formula & symmetry & system & theory & remark & result & experiment \\
\hline
zinc blende Al0.67Sc0.33N doped with 16.7% La on the cation sites & - & relaxed lattice parameters and positions (zero stress), one Al24Sc16La8N48 SQS, no configurational averaging & DFT-LDA & not checked against measurements & unit-cell edge length a 4.665 angstrom & - \\
Zn/Ti co-substituted wurtzite AlN with cation-site fractions of 8.33% Zn and 8.33% Ti & - & (0001)-oriented film at -1% biaxial strain, single Al40Zn4Ti4N48 special quasirandom structure & r2SCAN+rVV10 & not checked against measurements & unit-cell edge length a 3.106 angstrom; lattice constant c 5.022 angstrom & - \\
a (111) superlattice of perovskite SrTiO3 and BaZrO3 & - & 3 and 1 cation planes in turn, stress-free, space group R3, pseudocubic axes a ≤ b ≤ c & r2SCAN+rVV10 & not checked against measurements & unit-cell edge length a 3.974 angstrom; unit cell parameter b 3.975 angstrom; lattice parameter c 3.975 angstrom; volume per formula unit 62.80 Å^3; average bond angle at the anions bridging octahedra 172.8 deg; maximum lattice angle deviation from 90° 0.1 deg & - \\
wurtzite AlN in which Mg replaces 12.5% of the cations and 4.17% of the N sites are left vacant for charge compensation & - & relaxed lattice parameters and positions (zero stress), one Al42Mg6N46 SQS, no configurational averaging & r2SCAN+rVV10 & not checked against measurements & unit-cell edge length a 3.147 angstrom; lattice constant c 5.002 angstrom & - \\
anatase-type TiO2 with Ti-site co-doping by 2 Sc and 1 W per 16 formula units & - & space group C2, fully optimized lattice, most stable atomic arrangement found, axes referred to ideal anatase with a ≤ b & DFT (PBEsol) & not checked against measurements; functionals give different space groups & unit-cell edge length a 3.797 angstrom; unit cell parameter b 3.797 angstrom; lattice parameter c 9.672 angstrom; volume per formula unit 34.87 Å^3 & - \\
a (111) superlattice of perovskite SrTiO3 and SrZrO3 & - & 2 and 2 cation planes in turn, stress-free, space group Pc, pseudocubic axes a ≤ b ≤ c & r2SCAN+rVV10 & not checked against measurements & unit-cell edge length a 3.994 angstrom; unit cell parameter b 4.006 angstrom; lattice parameter c 4.006 angstrom; volume per formula unit 64.09 Å^3; average bond angle at the anions bridging octahedra 162.6 deg; maximum lattice angle deviation from 90° 0.2 deg & - \\
wurtzite-type GaN with boron substituted on 16.7% of the cation sites & - & (0001)-oriented film at -2% biaxial strain, single Ga40B8N48 special quasirandom structure & DFT (PBEsol) & not checked against measurements & unit-cell edge length a 3.012 angstrom; lattice constant c 5.097 angstrom & - \\
wurtzite-type AlN with gadolinium substituted on 33.3% of the cation sites & - & (0001)-oriented film at 0% biaxial strain, single Al32Gd16N48 special quasirandom structure & r2SCAN+rVV10 & not checked against measurements & unit-cell edge length a 3.350 angstrom; lattice constant c 5.236 angstrom & - \\
layered hexagonal (held flat) AlN with In on 8.33% of the cation sites & - & clamped to the wurtzite phase's (0001) plane at -3% biaxial strain, one quasi-random Al44In4N48 cell & DFT-LDA & not checked against measurements & unit-cell edge length a 3.028 angstrom; lattice constant c 4.742 angstrom & - \\
compositionally disordered face-centered cubic Ag0.917Sn0.083 & - & - & r2SCAN meta-GGA & - & unit-cell edge length a 4.147 angstrom; mean nearest-neighbour Ag-Ag distance 2.926 angstrom; mean Ag-Sn bond length 2.965 angstrom; mean nearest-neighbour Sn-Sn distance 3.074 angstrom & - \\
Hf0.5Zr0.5O2:(Al,F) in the polar Pca2₁ phase, 12.5% cation-site Al and 6.25% anion-site F & - & relaxed lattice parameters and positions (zero stress), one Hf14Zr14Al4O60F4 SQS, no configurational averaging & DFT-LDA & not checked against measurements; a more distorted form of the stress-free polar phase is lower & unit-cell edge length a 5.202 angstrom; b-axis lattice parameter 4.951 angstrom; lattice constant c 5.006 angstrom & - \\
Gd-doped polar orthorhombic ZrO2 (Pca2₁) with Gd on 12.5% of cation sites and charge-compensating vacancies on 3.12% of O sites & - & (111)-oriented film at 0% biaxial strain, single Zr28Gd4O62 special quasirandom structure & r2SCAN meta-GGA & not checked against measurements; a more distorted form of the stress-free polar phase is lower & unit-cell edge length a 5.305 angstrom; b-axis lattice parameter 5.127 angstrom; lattice constant c 5.187 angstrom & - \\
Lu-doped layered hexagonal Al0.75Sc0.25N (4.17% of cation sites, layers held flat) & - & relaxed lattice parameters and positions (zero stress), one Al34Sc12Lu2N48 SQS, no configurational averaging & DFT-LDA & not checked against measurements & unit-cell edge length a 3.396 angstrom; lattice constant c 4.242 angstrom & - \\
CsCu4S3 & No. 123 & - & r2SCAN meta-GGA & - & lattice parameter along the a axis 3.943 angstrom; lattice parameter c 9.705 angstrom & a = 3.975, c = 9.689 Å \\
polar o-phase of ZrO2 (Pca2_1) with Ge substituting 3.12% of the cations and 3.12% of the O sites left vacant without charge compensation & - & relaxed lattice parameters and positions (zero stress), one Zr31GeO62 SQS, no configurational averaging & DFT-LDA & not checked against measurements & unit-cell edge length a 5.219 angstrom; b-axis lattice parameter 5.010 angstrom; lattice constant c 5.039 angstrom & - \\
Mg-doped polar orthorhombic HfO2 (Pca2₁) with Mg on 3.12% of cation sites and charge-compensating vacancies on 1.56% of O sites & - & (111)-oriented film at -2% biaxial strain, single Hf31MgO63 special quasirandom structure & r2SCAN meta-GGA & not checked against measurements & unit-cell edge length a 5.194 angstrom; b-axis lattice parameter 4.999 angstrom; lattice constant c 5.037 angstrom & - \\
Ruddlesden-Popper-type Sr2TiO4 with zirconium substituting for 1 of the titanium atoms in 4 formula units & - & fully relaxed, space group P4/m, axes of the ideal Ruddlesden-Popper cell with a ≤ b & r2SCAN+rVV10 & not checked against measurements & unit-cell edge length a 3.916 angstrom; unit cell parameter b 3.916 angstrom; lattice parameter c 12.703 angstrom; volume per formula unit 97.38 Å^3; average bond angle at the anions bridging octahedra 171.3 deg & - \\
La-doped polar orthorhombic HfO2 (Pca2₁) with La on 6.25% of cation sites and charge-compensating vacancies on 1.56% of O sites & - & (001)-oriented film at -2% biaxial strain, single Hf30La2O63 special quasirandom structure & r2SCAN+rVV10 & not checked against measurements & unit-cell edge length a 5.158 angstrom; b-axis lattice parameter 4.943 angstrom; lattice constant c 5.160 angstrom & - \\
(Al, H) co-doped rutile TiO2 (1 Ti-site Al and 1 interstitial H in 8 f.u.) & - & (110) film with in-plane lattice fixed to MoO2, most favorable arrangement found, P1 symmetry, a ≤ b in the ideal rutile frame & DFT (PBEsol) & not checked against measurements & unit-cell edge length a 4.691 angstrom; unit cell parameter b 4.798 angstrom; lattice parameter c 2.773 angstrom; volume per formula unit 31.20 Å^3; maximum lattice angle deviation from 90° 1.6 deg & - \\
La3Ga & No. 221 & - & RPBE & the lattice has imaginary phonons at 295 K in one or more functionals & lattice parameter along the a axis 5.014 angstrom & - \\
B-doped layered hexagonal Al0.67Sc0.33N (8.33% of cation sites, layers held flat) & - & wz (0001) in-plane lattice, ε_∥ = 0%, 1 SQS, Al28Sc16B4N48 & r2SCAN meta-GGA & not checked against measurements & unit-cell edge length a 3.247 angstrom; lattice constant c 4.630 angstrom & - \\
wurtzite-type Al0.67Sc0.33N with lutetium substituted on 4.17% of the cation sites & - & relaxed lattice parameters and positions (zero stress), one Al30Sc16Lu2N48 SQS, no configurational averaging & r2SCAN meta-GGA & not checked against measurements & unit-cell edge length a 3.293 angstrom; lattice constant c 5.017 angstrom & - \\
zinc blende Ga0.75Sc0.25N with O on 6.25% of the anion sites and compensating vacancies on 2.08% of the cation sites & - & stress-free, one quasi-random Ga35Sc12N45O3 cell & DFT (PBEsol) & not checked against measurements & unit-cell edge length a 4.586 angstrom & - \\
perovskite BaTiO3 with 1 N and 1 F both substituting for O per 8 formula units & - & minimum-energy configuration among those sampled, fully optimized, Cm symmetry, a ≤ b ≤ c in pseudocubic notation & DFT (PBEsol) & not checked against measurements & unit-cell edge length a 3.961 angstrom; unit cell parameter b 3.961 angstrom; lattice parameter c 4.074 angstrom; volume per formula unit 63.90 Å^3; average bond angle at the anions bridging octahedra 173.2 deg; maximum lattice angle deviation from 90° 0.1 deg & - \\